| Compound | Space group | Case | Method | Result |
|---|---|---|---|---|
| Zn₂Ge₂As₃P | C2 | - | r2SCAN | BTE-calculated LTC along the a axis at room temperature using r2SCAN 18.57 W/mK; lattice contribution to the thermal conductivity along b at room temperature (Boltzmann transport, r2SCAN meta-GGA) 19.67 W/mK; lattice thermal conductivity along [001] at room temperature obtained by solving the BTE with r2SCAN force constants 18.89 W/mK; phonon mean free path at 50% cumulative lattice thermal conductivity at room temperature (BTE, r2SCAN) 220.3 nm; directionally averaged lattice thermal conductivity κ_l at room temperature for a monoisotopic composition (Peierls–Boltzmann equation, r2SCAN) 19.89 W/mK; fractional four-phonon contribution to the inverse lifetime of heat-carrying phonons at room temperature from Boltzmann transport theory at the r2SCAN level 7.6 % |
| InTi₄C₂ | Cmcm | (001) slab | r2SCAN | E_surf 1.74 J/m^2 |
| SrZrO3 | Pnma | - | r2SCAN | ion-clamped dielectric constant 4.25; frequency of the softest optical mode at the Brillouin-zone center 95 cm-1; frequency of the highest optical mode at the Γ point (LO–TO splitting included) 787 cm-1 |
| OsTh₃Te₂ | Cmcm | non-spin-polarized | HSE06 | ρ 10.29 g/cm3 |